When the O_{C} defect in carbon (Fd-3m) (defect charge +1, spin moment 1 μ_B, 1×10²⁰ defects per cm³, phonon-electron scattering not included) is calculated with HSE06 (partly with r2SCAN force constants) + T-matrix and Boltzmann transport (remark: the same calculation in r2SCAN missed its lab check on dopants that give free carriers; leaves out scattering by the defect's spin or reorientation; from a small supercell, whose images affect the defect strongly), the mean phonon-defect scattering rate τ⁻¹ at 4 THz from the mass perturbation V_M alone is 0.0045 ns⁻¹, the mean phonon-defect scattering rate τ⁻¹ at 6 THz from the mass perturbation V_M alone is 0.024 ns⁻¹, the mean phonon-defect scattering rate τ⁻¹ at 8 THz from the mass perturbation V_M alone is 0.085 ns⁻¹, the mean phonon-defect scattering rate τ⁻¹ at 12 THz from the mass perturbation V_M alone is 0.60 ns⁻¹, the mean phonon-defect scattering rate τ⁻¹ at 16 THz from the mass perturbation V_M alone is 3.7 ns⁻¹ and the mean phonon-defect scattering rate τ⁻¹ at 24 THz from the mass perturbation V_M alone is 10 ns⁻¹.
When the wet-etch step in which aqueous HF2⁻ breaks the Si-H bond of SiGe (modeled as the cluster Si(GeH3)2F-H) (explicit solvation by 3 further H2O, 1 mol dm⁻³ etchant, by an associative mechanism) is calculated with LC-ωPBE-D3(BJ)/SMD//B3LYP-D4 (remark: this method missed its lab check; the change with temperature is unreliable; B3LYP-D4 and ωB97M-V disagree, so the saddle may be misplaced), the per-bond log10 TST rate (rate in s⁻¹) for 1 M etchant at T = 80 °C is 0.1.
We ran LDA on polar orthorhombic (Pca21) Hf0.5Zr0.5O2 with Mg on 3.12% of the cation sites and compensating vacancies on 1.56% of the O sites ((111) film at -3% biaxial strain, one quasi-random Zr16Hf15MgO63 cell, lowest unconstrained path found for polarization reversal in 32 formula units) (remark: not checked against measurements; the path passes a structure below both polar states) and found that its polarization switching barrier is 17.7 meV per formula unit.
We ran PBEsol + non-self-consistent spin-orbit coupling on rescaled r2SCAN geometries on a free-standing 1.75 nm thick (100) film of W (Im-3m) (11 atomic layers, 300 K, current along [011]) (remark: not checked against measurements) and found that its ballistic conductance per unit width for a Fermi level shift of -0.2 eV is 13.9 G₀/nm, its ballistic conductance per unit width for a Fermi level shift of -0.1 eV is 13.1 G₀/nm, its ballistic conductance per unit width for a Fermi level shift of +0.1 eV is 12.7 G₀/nm and its ballistic conductance per unit width for a Fermi level shift of +0.2 eV is 14.0 G₀/nm.
When the P21/c monoclinic phase of HfO2 with Y dopants on 12.5% of cation sites and Nb co-dopants on 12.5% (zero pressure, one Hf24Y4Nb4O64 SQS) is calculated with HSE06 (remark: not checked against measurements), the calculated band gap (counting any defect levels) is 4.4 eV.
We ran r2SCAN+rVV10 on the reaction SiMe3(NMe2) → C5H14NSi* + H* (by C-H scission; SiMe3(NMe2) = (dimethylamino)trimethylsilane) on pristine Si–Co–Si trilayer-terminated CoSi2(111) (in-plane cell area 1.10 nm²) (remark: not checked against measurements) and found that its reaction energy from the separated reactants to the adsorbed products is -1.03 eV.
We ran rev-vdW-DF2 on the decomposition of *AlH(CH3)2 to *AlH(CH3) and *CH3 over Al-terminated θ-CuAl2(001) already covered by 21.9 Cu adatoms per nm² (slab cell with a surface area of 1.46 nm²) (remark: this method missed its lab check on clean surfaces' barriers; the layer has a lower arrangement that the search missed; the surface itself rearranges; counts from the reactant's rearranged layer; the top may be too high, as its layer is in a higher form than the reactant's; the layer is metastable) and found that its apparent activation barrier, referenced to the gas-phase reactant is -1.80 eV and its ΔE_a,app (covered − clean), with gas-phase reference states is -0.44 eV.
When SiCl4 on bare Si(111)-(2×2) featuring adatoms and rest atoms (molecular adsorption, coverage 0.65 nm⁻²) is calculated with RPA@PBEsol//r2SCAN+rVV10 (remark: not checked against measurements; at best metastable, as a reacted form is lower in r2SCAN+rVV10), the binding energy to the surface (negative if bound) is -0.39 eV.
When the gas-phase dissociative ionization e⁻ + SnF3Cl → SnF2Cl + F⁺ + 2 e⁻ is calculated with CCSD(T)//ωB97X-D3(BJ) (remark: not checked against measurements), the thermodynamic threshold energy at 0 K is 22.03 eV.
We ran HSE06//r2SCAN+rVV10 on the reaction HF(g) → F(surface) + 1/2 H2(g) on initially clean AlN(10-10) after adsorption of 4.3 F atoms per nm² (0.93 nm² slab cell) (remark: not checked against measurements; a rebuilt layer, which a real surface needn't reach) and found that its mean ΔE_rxn from zero up to this coverage is -1.21 eV.
When gaseous Cr(PF3)⁻ (sextet, anion of: (trifluorophosphine)chromium) is calculated with PBE0-D3(BJ)//ωB97X-D3(BJ), the electronic energy of the octet relative to the sextet is 0.22 eV.
When Ti-substituted Pca2₁ HfO2, 18.8% of cation sites (zero pressure, one Hf26Ti6O64 SQS) is calculated with r2SCAN (remark: not checked against measurements), the mean electronic dielectric constant is 5.06.